DFT results

r2SCAN with half a core hole run on amorphous InGaZnO4, hydroxyl's O at interstitial H (charge +1) (remark: such values missed their lab check; a learned potential made the glass; some sites aren't minima in HSE06; some sites include a lasting rearrangement of the glass) finished: shift of the onset of the O K-edge absorption (relative to the same atom without the defect, mean over the 8 sites where it's bonded to 1 In, 1 Ga and 1 Zn) = 2.07 eV, shift of the onset of the O K-edge absorption (relative to the same atom without the defect, mean over the 4 sites where it's bonded to 1 In and 1 Zn) = 1.41 eV, shift of the onset of the O K-edge absorption (relative to the same atom without the defect, mean over the 11 sites where it's bonded to 1 In and 2 Zn) = 2.11 eV, shift of the centroid of the O K-edge absorption (relative to the same atom without the defect, mean over 61 sites) = 1.32 eV, shift of the centroid of the O K-edge absorption (relative to the same atom without the defect, lowest of 61 sites) = 0.74 eV, shift of the centroid of the O K-edge absorption (relative to the same atom without the defect, highest of 61 sites) = 1.89 eV